monoclinic HfO2, Cd_Hf center, spin state with total moment 2 μB for defect charge +2 and 1 μB for defect charge +1
functional: r2SCAN meta-GGA
remark: the same atoms are lower as another defect; one charge would lose its carrier to a band; depends on the cell's size; the host also self-traps holes; such barriers missed their lab check, and real ones can be far lower
classical h⁺ capture barrier (CCD curve crossing, q_initial = +1): 0.22 eV
non-radiative hole-capture barrier by Marcus theory, starting from charge state +1: 0.22 eV

sinoite (Si2N2O), V_Si center, spin state with total moment 1 μB for defect charge -3 and 0 μB for defect charge -4
functional: HISS
remark: an unsure charge correction; such barriers missed their lab check, and real ones can be far lower
classical barrier for electron capture at charge state -3 (configuration-coordinate diagram): 0.36 eV
non-radiative electron-capture barrier by Marcus theory, starting from charge state -3: 0.40 eV

4H-SiC (P63mc), O_i center, μ_tot(q = -1) = 1 μB, μ_tot(q = -2) = 0 μB, q = -1 in a metastable atomic configuration
functional: r2SCAN meta-GGA
remark: one charge is never the lowest (negative U); the carrier changes its orbital on the way; such barriers missed their lab check, and real ones can be far lower
classical barrier for electron capture at charge state -1 (configuration-coordinate diagram): 0.37 eV

α-quartz SiO2, Na_i center, spin state with total moment 0 μB for defect charge +1 and 1 μB for defect charge 0
functional: r2SCAN meta-GGA
remark: one charge is never the lowest (negative U); one vibration describes it poorly; such barriers missed their lab check, and real ones can be far lower
classical h⁺ capture barrier (CCD curve crossing, q_initial = 0): 1.93 eV

diamond cubic Si, V_Si–Ge_Si center, μ_tot(q = -1) = 1 μB, μ_tot(q = -2) = 0 μB, q = -1 in a metastable atomic configuration
functional: HSE06 hybrid DFT
remark: one vibration describes it poorly; such barriers missed their lab check, and real ones can be far lower
classical barrier for electron capture at charge state -1 (configuration-coordinate diagram): 0.07 eV
non-radiative electron-capture barrier by Marcus theory, starting from charge state -1: 0.02 eV
non-radiative hole-capture barrier by Marcus theory, starting from charge state -2: 0.44 eV

β-Si3N4, Hg_Si center, spin state with total moment 2 μB for defect charge 0 and 1 μB for defect charge -1
functional: r2SCAN meta-GGA
remark: the carrier changes its orbital on the way; a real capture probably passes through an excited state; from an extrapolated curve; such barriers missed their lab check, and real ones can be far lower
classical h⁺ capture barrier (CCD curve crossing, q_initial = -1): 0.00 eV
non-radiative hole-capture barrier by Marcus theory, starting from charge state -1: 0.00 eV

cubic BAs (F-43m), V_B center, spin state with total moment 2 μB for defect charge -1 and 1 μB for defect charge -2
functional: HISS
remark: the spin is unsure; the carrier changes its orbital on the way; from an extrapolated curve; such barriers missed their lab check, and real ones can be far lower
classical barrier for electron capture at charge state -1 (configuration-coordinate diagram): 0.82 eV

sapphire (Al2O3), Pd_Al center, spin state with total moment 1 μB for defect charge 0 and 2 μB for defect charge -1
functional: HSE06 hybrid DFT
remark: the carrier changes its orbital on the way; such barriers missed their lab check, and real ones can be far lower
classical barrier for electron capture at charge state 0 (configuration-coordinate diagram): 1.43 eV
non-radiative electron-capture barrier by Marcus theory, starting from charge state 0: 1.66 eV
non-radiative hole-capture barrier by Marcus theory, starting from charge state -1: 0.83 eV

beta-Ga2O3 (C2/m), Ni on Ga's site, on the Ga site with 6 O neighbours at a mean 2.00 Å, net spin 0 μB at charge +1 and 1 μB at charge 0
functional: DD-r²SCAN
remark: a lower electronic state was found; the host also self-traps holes; such barriers missed their lab check, and real ones can be far lower
classical h⁺ capture barrier (CCD curve crossing, q_initial = 0): 0.01 eV
non-radiative hole-capture barrier by Marcus theory, starting from charge state 0: 0.01 eV

monoclinic ZrO2 (P21/c), Os on Zr's site, net spin 3 μB at charge +1 and 2 μB at charge 0
functional: r2SCAN meta-GGA
remark: from an extrapolated curve; such barriers missed their lab check, and real ones can be far lower
classical barrier for electron capture at charge state +1 (configuration-coordinate diagram): 0.57 eV

monoclinic InGaZnO4 (P2/m), V_Zn–V_O center, cation-ordered cell, O site with 2 Ga + 2 Zn neighbours and average bond length 1.99 Å, M = 1 μB at charge +1, M = 0 μB at charge 0
functional: r2SCAN meta-GGA
remark: one charge is never the lowest (negative U); such barriers missed their lab check, and real ones can be far lower
classical barrier for electron capture at charge state +1 (configuration-coordinate diagram): 0.96 eV

hexagonal GaN, Na_Ga center, spin state with total moment 1 μB for defect charge -1 and 0 μB for defect charge -2
functional: HSE06 hybrid DFT
remark: from an extrapolated curve; such barriers missed their lab check, and real ones can be far lower
classical h⁺ capture barrier (CCD curve crossing, q_initial = -2): 0.45 eV